DFT results

DFT (LDA) run on ScCu5S [P4/mmm], on the lattice of ScPd5S finished: calculated electronic band gap = 0.00 eV
B1WC run on O₄SiZn₂-II finished: calculated electronic band gap = 4.37 eV [experimental value: O4SiZn2 (willemite, R-3): band gap 5.4 eV]
HSEsol+SOC run on tetragonal Ca₂LaZn₃ [P4/mmm] finished: calculated electronic band gap = 0.00 eV
hybrid DFT (HSE06) run on rhombohedral AuBa₂Cu [R3m] finished: calculated electronic band gap = 0.00 eV
hybrid DFT (HSE06) run on anti-CdI2-type CTa₂ finished: calculated electronic band gap = 0.00 eV [experimental value: band gap 0 eV (a metal, no gap)]
HISS+SOC run on CGaTa₂ MAX phase finished: calculated electronic band gap = 0.00 eV
mBEEF run on ScGaAl2N4 [P3m1] finished: calculated electronic band gap = 3.40 eV
hybrid DFT (HSE06) run on ScIn2AlN4 [P2/m] finished: calculated electronic band gap = 2.03 eV
hybrid DFT (HSE06) run on rhombohedral ordered MgIn₁.₅Ga₀.₅O₄ [R3̄m], -3.6% equibiaxial strain in (112̄0) finished: calculated electronic band gap = 3.79 eV
DFT-PBEsol run on AgCu2Al [I4/mmm] finished: calculated electronic band gap = 0.00 eV
hybrid DFT (HSE06) run on hexagonal Al₂MnSi [P6₃/mmc] finished: calculated electronic band gap = 0.00 eV
r2SCAN+rVV10 run on CsKSe [P4/nmm] finished: calculated electronic band gap = 2.44 eV
r2SCAN+D3(BJ)-ATM run on tetragonal Nb₂O₈ScY [I4̄] finished: calculated electronic band gap = 3.97 eV
TM run on tetragonal MnSnZn [P4/nmm], lattice parameters set to MgMnSn values finished: calculated electronic band gap = 0.00 eV
GW (G₀W₀@PBE) run on half-Heusler BiNiY, at a pressure of 2 GPa (remark: doubtful: the step to a band edge, which was taken from another method's bands, may not hold here) finished: calculated electronic band gap = 0.73 eV
hybrid DFT (HSE06) run on cubic InN, +1.6% equibiaxial strain in (001) finished: calculated electronic band gap = 0.41 eV [experimental value: unstrained InN (zincblende, F-43m): band gap 0.61 eV (direct)]
PBE0-1/3+SOC run on monoclinic Cu₂SSeSnTe [P2₁] finished: calculated electronic band gap = 1.80 eV
LDA+U run on Pb3Zn2Se5 [R3m], +2% biaxial strain in the (0001) plane finished: calculated electronic band gap = 0.71 eV
DD-r2SCANH run on monoclinic LiNaPbSe₄Zn [Pc] finished: calculated electronic band gap = 1.90 eV
GAM run on hexagonal B₂Ir₃Sc [P6/mmm] finished: calculated electronic band gap = 0.00 eV
hybrid DFT (HSE06) run on Ta3Mo3Sb2 [R32], on the lattice of V3Mo3Sb2 finished: calculated electronic band gap = 0.00 eV
DFT-PBEsol run on rhombohedral Al₇N₃Sb₄ [R3] finished: calculated electronic band gap = 0.71 eV
DFT (r2SCAN) run on rhombohedral ordered Sn₀.₅Ge₀.₅ [R3̄m], +2% (0001) biaxial strain, out-of-plane dimension fixed finished: calculated electronic band gap = 0.00 eV
r2SCAN+SOC run on tetragonal C₃Hf₂Mo₂ [I4/mmm] finished: calculated electronic band gap = 0.00 eV